First-principles data

We ran PBEsol on a neutral vacancy on the vanadium sublattice (v<sub>V</sub>) in monoclinic Al<sub>2</sub>O<sub>7</sub>V<sub>2</sub> (C2/c, monoclinic) (44-atom cell) and found that its average nearest-neighbor outward relaxation at the defect site is 0.280 Å and its greatest distance moved by any host atom is 0.989 Å.
When a neutral Ni-on-Fe antisite defect (NiFe) (next to 4 Ni, 4 Pd and 4 Pt) in tetragonal Fe<sub>2</sub>Ni<sub>3</sub>PdPt<sub>2</sub> (P4mm, tetragonal) (32-atom cell) is calculated with r2SCAN, the average nearest-neighbor outward relaxation at the defect site is 0.003 Å and the greatest distance moved by any host atom is 0.017 Å.
We ran PBEsol on a neutral vacancy on the S sublattice (VS) (site 2 of 4) in monoclinic ordered Sn<sub>0.8</sub>Ge<sub>0.2</sub>S<sub>0.8</sub>Se<sub>0.2</sub> (Cm, monoclinic) (30-atom cell) and found that its average nearest-neighbor outward relaxation at the defect site is -0.139 Å and its greatest distance moved by any host atom is 0.302 Å.
When a neutral Ga-on-Cr antisite defect (GaCr) in tetragonal Al<sub>2</sub>CrGa (I4/mmm, tetragonal) (32-atom cell) is calculated with r2SCAN, the average nearest-neighbor outward relaxation at the defect site is 0.055 Å and the greatest distance moved by any host atom is 0.076 Å.
We ran HSE06 on a neutral Mo vacancy in Na2MoO4 (Fddd) (28-atom cell) and found that its average nearest-neighbor outward relaxation at the defect site is -0.723 Å and its greatest distance moved by any host atom is 1.796 Å.
We ran r2SCAN on a neutral vacancy on the Sn sublattice (VSn) (site 2 of 6) in monoclinic GeSi<sub>5</sub>Sn<sub>6</sub> (Pm, monoclinic) (24-atom cell) and found that its average nearest-neighbor outward relaxation at the defect site is -0.662 Å and its greatest distance moved by any host atom is 2.315 Å.
When a neutral Si-on-W antisite defect (SiW) (15-fold site) in monoclinic NiSi<sub>6</sub>W<sub>9</sub> (C2, monoclinic) (32-atom cell) is calculated with r2SCAN, the average nearest-neighbor outward relaxation at the defect site is -0.004 Å and the greatest distance moved by any host atom is 0.194 Å.
We ran r2SCAN on a neutral vacancy on the Mg sublattice (VMg) (next to 4 S) in monoclinic ordered Mg<sub>0.5</sub>Zn<sub>0.5</sub>S<sub>0.75</sub>Se<sub>0.25</sub> (Pm, monoclinic) (32-atom cell) and found that its average nearest-neighbor outward relaxation at the defect site is 0.005 Å and its greatest distance moved by any host atom is 0.099 Å.
We ran r2SCAN on a neutral As vacancy (site 1 of 2) in Sc4As2SeS (P2/m) (32-atom cell) and found that its average nearest-neighbor outward relaxation at the defect site is 0.104 Å and its greatest distance moved by any host atom is 0.125 Å.
When a neutral vacancy on the Si sublattice (VSi) in monoclinic Cs<sub>2</sub>S<sub>3</sub>Si (C2/m, monoclinic) (36-atom cell) is calculated with HSE06, the average nearest-neighbor outward relaxation at the defect site is -0.308 Å and the greatest distance moved by any host atom is 2.041 Å.
We ran r2SCAN on a neutral vacancy on the Mo sublattice (VMo) (3-fold site) in trigonal AlC<sub>2</sub>MoNb<sub>2</sub> (P3m1, trigonal) (48-atom cell) and found that its average nearest-neighbor outward relaxation at the defect site is -0.046 Å and its greatest distance moved by any host atom is 0.098 Å.
When a neutral Fe-on-Rh antisite defect (FeRh) (site 2 of 5) in tetragonal CrFeRh<sub>14</sub> (P4/mmm, tetragonal) (32-atom cell) is calculated with r2SCAN, the average nearest-neighbor outward relaxation at the defect site is -0.007 Å and the greatest distance moved by any host atom is 0.013 Å.